Computed values

compound & case & functional & remark & electron injection barrier at the electrode from which the polarization points away [eV] & φ_Bn at the interface where P points from the film into the electrode [eV] & hole Schottky barrier height with polarization pointing away from the interface [eV] & E_F − E_V at the interface that the polarisation points towards [eV] \\
\hline
wurtzite-phase Al0.67Sc0.33N(0001) layer between two molybdenum (110) contacts held at the same potential & 8 cation planes thick, ordered alloy with zigzag chains of the rarer cation, bcc Mo strained to fit the film, abrupt single-domain model, with 1/3 N added for each outermost cation at its top interface, polarized toward the top interface & RPBE on r²SCAN+rVV10 geometries & the same calculation in HSE06 missed its lab check & 0.91 & 1.41 & 2.10 & 1.60 \\